DFT results

According to PBEsol on HSE06 geometries, a Si dangling bond (backed by two N and one O) with added F (charge 0; 4.1 Å into the amorphous Si4O5N2 from the interface; nearest its centre are F at 0.8 Å, Si at 0.8 Å and O at 1.9 Å) in a stack of Si4O5N2/Si(001) interface (remark: atoms' shifts narrowly missed their lab check; one small model of the interface) has an initial-state O 1s BE with the defect minus that without it, for one atom 3.8 Å from the defect center of 0.01 eV, an initial-state Si 2p core-level shift (CLS) in binding energy due to the defect for a single atom at 3.8 Å from its centre (lower in value of 2 inequivalent sites there) of 0.01 eV, a defect-induced initial-state Si 2p binding-energy shift for one atom 3.8 Å from the defect center (higher-valued of 2 site types at that distance) of 0.08 eV, an initial-state N 1s BE with the defect minus that without it, for one atom 3.9 Å from the defect center of -0.01 eV and an initial-state Si 2p BE with the defect minus that without it, for one atom 4.3 Å from the defect center of -0.03 eV.

At the ωB97X-D3(BJ) level, gaseous SiH(CH2CH3)(CH3)2 shows an electric dipole moment of 0.65 D.

According to DD-RSH-CAM, F_N in h-BN has a nearest-neighbour F–B distance, charge state +2 of 1.63 Å, a F dopant offset from the lattice site at q = +2 of 0.02 Å, a nearest-neighbour F–B distance, charge state 0 of 1.32 Å, a F dopant offset from the lattice site at q = 0 of 1.48 Å, a nearest-neighbour F–B distance, charge state -1 of 1.31 Å and a F dopant offset from the lattice site at q = -1 of 1.66 Å.

At the HSE06 on r²SCAN geometries level, a Zn atom (bonded to 4 O; 2.85 Å from the defect) at interstitial H (charge +1; as a hydroxyl; nearest metals Ga at 2.5 Å, Zn at 2.6 Å, In at 2.7 Å, Zn at 2.8 Å and In at 3.0 Å) in amorphous InGaZnO_x (In/Ga/Zn molar ratio 2/1/1) (remark: such values missed their lab check; a learned potential made the glass; includes a lasting rearrangement of the glass) shows an electric quadrupole interaction constant C_Q(⁶⁷Zn) of -39.2 MHz.

According to rev-vdW-DF2, the reaction of MoI4(g) with 6 SiH3Cl(g) to give MoSi2(s), SiI4(g), 3 SiCl2(g) and 9 H2(g) (remark: this method missed its lab check, putting depositions too far uphill) has a ΔE_rxn (electronic) of 0.40 eV, a ΔG_rxn (200 °C, each gas at 1 bar) of -3.07 eV, a ΔG_rxn (300 °C, each gas at 1 bar) of -3.70 eV and a ΔG_rxn (400 °C, each gas at 1 bar) of -4.34 eV.

At the r²SCAN+rVV10 level, HfO2:La,Ce (P21/c monoclinic), La on 12.5% and Ce on 6.25% of cation sites, compensating vacancies on 3.12% of O sites (stress-free, one quasi-random Hf26La4Ce2O62 cell) (remark: not checked against measurements) shows a bulk modulus K (VRH) of 165 GPa and a modulus of rigidity (Hill average) of 81 GPa.

At the DLPNO-CCSD(T)/CBS//B3LYP-D4 plus ωB97M-V/SMD solvation level, the oxidation of the Si–Si bond in the silicon cluster model Si(SiH3)2(OH)-SiH3 by HO2⁻ in aqueous solution (no further explicit waters, etchant at 1 mol/L, multistep oxidation) (remark: this method missed its lab check; with so few waters the separated reactants lie too high, so the etchant seems too reactive) shows a ΔG(separated reactants → reactant complex) at 25 °C of -31.1 kJ/mol, a relative Gibbs energy of TS1 (Si-O bond forming and H transfer, 25 °C, separated reactants taken as zero) of 11.9 kJ/mol, a Gibbs free energy of the intermediate (adduct) relative to the separated reactants at 25 °C of -27.1 kJ/mol, a Gibbs energy at 25 °C of the second activated complex (formation of Si–O, scission of Si–Si and O–O, transfer of hydrogen) taking the separated reactants as zero of -19.1 kJ/mol and a Gibbs free energy of the product complex relative to the separated reactants at 25 °C of -557.6 kJ/mol.

At the RPBE level, Re at the Mo/β-Si3N4 coincidence phase boundary, (110) plane of Mo against (0001) plane of β-Si3N4 (one solute atom per 1.05 nm², matched at 15:2 surface cells, rotated by 19.5°, Si3N4 strained by 3.6% and 1.5%) (remark: the same calculation in r2SCAN missed its lab check; an idealized interface, with no sites tried inside the Si3N4; the fracture surfaces are metastable; includes a transfer of charge that parted faces wouldn't have) shows a Rice-Wang change in cleavage work per impurity atom (negative when embrittling), impurity left on the Si3N4 side of the cleaved interface of 1.57 eV.

According to r²SCAN+rVV10, one Ru atom on free-standing monolayer 1H-MoSe2 with two neighbouring empty Se columns (where it lands) has a net Bader charge of Ru of -0.11 e, a Hirshfeld magnetic moment of Ru of 0.56 Bohr magnetons, a M_tot of 0 Bohr magnetons, a shortest Ru–Mo interatomic distance of 2.44 Å and a shortest Ru–Se interatomic distance of 2.52 Å.

According to DFT (r2SCAN), an O atom (bonded to 1 In, 2 Ga and 1 Zn; 3.30 Å from the defect) at an O vacancy holding one H (charge -1; as H on metal; the missing O was bonded to 2 In and 2 Zn; nearest metals In at 1.5 Å, In at 2.1 Å, Zn at 2.5 Å, Zn at 2.6 Å and Ga at 3.9 Å) in low-density a-InGaZnO4 model with ρ = 5.24 g·cm⁻³ (remark: such values missed their lab check; a learned potential made the glass; metals trap two of the electrons, and in HSE06 such forms are almost never as stable as charge +1) has an oxygen-17 quadrupolar coupling C_Q of 1.30 MHz and an EFG asymmetry parameter η of 0.53.

At the HSE06 on r²SCAN geometries level, an O atom (bonded to 1 In and 3 Zn at 1.98 to 2.18 Å) in amorphous InGaZnO_x (In/Ga/Zn molar ratio 4/2/3) (defect-free, quenched sample 1) (remark: such values missed their lab check; a learned potential made the glass) shows an oxygen-17 quadrupolar coupling C_Q of -3.45 MHz.

According to rev-vdW-DF2//r²SCAN+rVV10, the etch step (*O)3Si(OH) + HF(g) → (*O)3SiF + H2O(g) (HF replacing OH, with a neighbouring group of the surface as the proton's relay) on α-quartz SiO2(10-10) with 7.6 vicinal silanols per nm² (1.31 nm² cell) (remark: r2SCAN+rVV10 missed its lab check on barriers; a higher saddle may lie on the way) has an activation energy E_a with respect to the adsorbed reactant state of 1.75 eV, an E(TS) − E(separated reactants) of 1.12 eV, a reverse activation energy relative to the adsorbed products of 1.40 eV and an overall activation energy (maximum energy rise from any state to any later state, desorption included) of 1.75 eV.